Simulation summary

Calculations on half-Heusler CoGeNb with DFT-r2SCAN yield a mass density of 8.18 g cm⁻³, an energy above the lowest-energy combination of other phases of -185 meV atom⁻¹ and an atomisation energy per atom of 5.52 eV per atom. Calculations on CoMg₂O₄ (space group Fd3̄m) with r²SCAN+U yield a mass density of 3.96 g cm⁻³ and an energy above the lowest-energy combination of other phases of 138 meV atom⁻¹. With r²SCAN+U+rVV10, we obtain for CoFO₃P (space group P6₃mc) a mass density of 3.86 g cm⁻³ and an energy above the lowest-energy combination of other phases of 16 meV atom⁻¹. With DFT-r2SCAN, we obtain for Al₂Pt₃Sr (space group P6/mmm) a mass density of 11.03 g cm⁻³, an atomisation energy per atom of 5.44 eV per atom and a total density of states (TDOS) at E_F of 0.22 per eV per atom. Calculations on CrF₆Mn (space group I4/mmm) with DFT-r2SCAN yield a mass density of 3.29 g cm⁻³, an energy above the lowest-energy combination of other phases of 58 meV atom⁻¹ and an atomisation energy per atom of 4.41 eV per atom. Calculations on BaCuLaO₄ (space group I4mm) (treated as non-magnetic) with DFT-r2SCAN yield a mass density of 6.83 g cm⁻³, an atomisation energy per atom of 5.44 eV per atom and a total density of states (TDOS) at E_F of 0.26 per eV per atom. With r²SCAN+U, we obtain for CoLi₂MnO₄ (space group P2/c) a mass density of 4.54 g cm⁻³ and an energy above the lowest-energy combination of other phases of 17 meV atom⁻¹. Calculations on Be₄C₃Mn₂ (space group P3̄m1) with r²SCAN+rVV10 yield a mass density of 4.04 g cm⁻³, an energy above the lowest-energy combination of other phases of 103 meV atom⁻¹, an atomisation energy per atom of 5.20 eV per atom and a total density of states (TDOS) at E_F of 0.18 per eV per atom. With DFT-PBE, we obtain for MgO₆S₂ (space group R3̄) a mass density of 2.43 g cm⁻³, an energy above the lowest-energy combination of other phases of 24 meV atom⁻¹ and an atomisation energy per atom of 4.54 eV per atom. Calculations on SrMgSnTe4 (space group I222) with r²SCAN+rVV10 yield a mass density of 5.01 g cm⁻³, an energy above the lowest-energy combination of other phases of 54 meV atom⁻¹ and an atomisation energy per atom of 3.38 eV per atom. With r²SCAN+rVV10, we obtain for Cs2TlNbTe4 (space group I-42m) a mass density of 5.29 g cm⁻³, an energy above the lowest-energy combination of other phases of 29 meV atom⁻¹ and an atomisation energy per atom of 3.40 eV per atom. Calculations on Lu3In (space group Pm-3m) with DFT-r2SCAN yield a mass density of 10.14 g cm⁻³, an energy above the lowest-energy combination of other phases of 28 meV atom⁻¹, an atomisation energy per atom of 4.13 eV per atom and a total density of states (TDOS) at E_F of 0.94 per eV per atom. Calculations on MnO₄Pt (space group Fdd2) with DFT-r2SCAN yield a mass density of 8.73 g cm⁻³, an energy above the lowest-energy combination of other phases of 15 meV atom⁻¹ and an atomisation energy per atom of 4.68 eV per atom. Calculations on F₁₅Tc₂V₃ (space group C2) with r²SCAN+U yield a mass density of 3.45 g cm⁻³, an energy above the lowest-energy combination of other phases of 19 meV atom⁻¹ and a total density of states (TDOS) at E_F of 0.11 per eV per atom. With DFT-r2SCAN, we obtain for As₂CsNa₅ (space group P3m1) a mass density of 2.70 g cm⁻³, an energy above the lowest-energy combination of other phases of 32 meV atom⁻¹ and an atomisation energy per atom of 1.97 eV per atom. With r²SCAN+U, we obtain for Co₂F₇ (space group P1̄) a mass density of 3.82 g cm⁻³. Calculations on BaH₈Ru (space group P4/nnc) with DFT-r2SCAN yield a mass density of 3.92 g cm⁻³, an energy above the lowest-energy combination of other phases of -26 meV atom⁻¹ and an atomisation energy per atom of 3.03 eV per atom. With DFT-r2SCAN, we obtain for titanium monosulfide (TiS) (space group P6₃/mmc) a mass density of 4.48 g cm⁻³, an atomisation energy per atom of 5.40 eV per atom and a total density of states (TDOS) at E_F of 0.706 per eV per atom. As measured, it has a density of 4.57 g/cm³ (x-ray). With DFT-r2SCAN, we obtain for Co₃MnSn₂Ti (space group R3m) a mass density of 8.12 g cm⁻³, an atomisation energy per atom of 4.29 eV per atom and a total density of states (TDOS) at E_F of 0.30 per eV per atom. With r²SCAN+rVV10, we obtain for I₂SeSr₂ (space group Pnma) a mass density of 4.81 g cm⁻³, an energy above the lowest-energy combination of other phases of 47 meV atom⁻¹ and an atomisation energy per atom of 3.97 eV per atom. With DFT-PBE, we obtain for Li₂NaSb (space group Fm3̄m) a mass density of 3.30 g cm⁻³, an energy above the lowest-energy combination of other phases of -8 meV atom⁻¹ and an atomisation energy per atom of 2.33 eV per atom. With DFT-r2SCAN, we obtain for MoSI (space group F-43m) a mass density of 5.90 g cm⁻³, an energy above the lowest-energy combination of other phases of -3 meV atom⁻¹ and an atomisation energy per atom of 4.01 eV per atom. With DFT-PBE, we obtain for CoGa₂Zn (space group P2₁/c) a mass density of 6.87 g cm⁻³, an energy above the lowest-energy combination of other phases of 12 meV atom⁻¹, an atomisation energy per atom of 3.06 eV per atom and a total density of states (TDOS) at E_F of 0.12 per eV per atom. With DFT-r2SCAN, we obtain for Cr₂KMnS₅ (space group C2/m) a mass density of 3.37 g cm⁻³, an energy above the lowest-energy combination of other phases of 60 meV atom⁻¹, an atomisation energy per atom of 3.96 eV per atom and a total density of states (TDOS) at E_F of 0.16 per eV per atom.